Ga2AlP3 (Cm) by DFT (PBE) → energy relative to the Cmc21 order with 44% unlike pairs -0.036 meV/atom